* Sc3Te2Se2 (C2/m, no. 12): MACE-MPA-0 (machine-learned potential) min. optical phonon freq. at Γ (imag. as negative) 60.66 cm⁻¹
* WRu6Al5 (Cmmm, no. 65): MACE-MPA-0 (machine-learned potential) min. optical phonon freq. at Γ (imag. as negative) 101.2 cm⁻¹
* Sn3GeS4Se4 (Pm, no. 6): PET-OMat-S+D3(BJ) (machine-learned potential) min. optical phonon freq. at Γ (imag. as negative) 36.80 cm⁻¹
* MgAg3Ga3 (R-3): PET-OMat-S (machine-learned potential) min. optical phonon freq. at Γ (imag. as negative) 34.91 cm⁻¹
* Hf5MnFe4 (P4/mmm, no. 123): DFT-PBEsol min. optical phonon freq. at Γ (imag. as negative) 45.98 cm⁻¹
* MnRuIrGe (F-43m, no. 216): DFT-PBEsol min. optical phonon freq. at Γ (imag. as negative) 162.8 cm⁻¹
* ScRhAs (P-62m, no. 189): MACE-MPA-0 (machine-learned potential) min. optical phonon freq. at Γ (imag. as negative) 70.67 cm⁻¹
* Sc2ZrO (Cmmm, no. 65): DFT-PBEsol min. optical phonon freq. at Γ (imag. as negative) 162.3 cm⁻¹
* VNi5 (Cmmm, no. 65): PET-OMat-S (machine-learned potential) min. optical phonon freq. at Γ (imag. as negative) 174.4 cm⁻¹
* Zr2NbAu (P4/mmm, no. 123): MACE-MPA-0 (machine-learned potential) min. optical phonon freq. at Γ (imag. as negative) 92.42 cm⁻¹
* TaWAu (P4/nmm): PET-OMAD-S (machine-learned potential) min. optical phonon freq. at Γ (imag. as negative) 82.70 cm⁻¹
* InAu2SbBi2 (R3m): DFT-PBEsol min. optical phonon freq. at Γ (imag. as negative) 34.70 cm⁻¹
* Y3GeTe2 (C2/m, no. 12): DFT-PBEsol min. optical phonon freq. at Γ (imag. as negative) 64.39 cm⁻¹
* Fe2Ir3Zn (P4/mmm, no. 123): PET-OMat-S (machine-learned potential) min. optical phonon freq. at Γ (imag. as negative) 73.09 cm⁻¹
* CdSnGe2O6 (C2/c, no. 15): DFT-PBEsol min. optical phonon freq. at Γ (imag. as negative) 22.88 cm⁻¹
* Cu2CdSiSe3Te (Cm, no. 8): PET-OMat-S (machine-learned potential) min. optical phonon freq. at Γ (imag. as negative) 40.35 cm⁻¹